Calculations on the V_Zr–P complex in ZrN (Fm-3m) (P next to 1 N) with r²SCAN+rVV10 on rescaled r²SCAN geometries (remark: not checked against measurements) yield a binding energy of interstitial P to the vacancy (positive if they attract, without zero-point energy) of 2.73 eV and a binding energy of interstitial P to the vacancy (positive if they attract, with zero-point energy from r2SCAN) of 2.76 eV.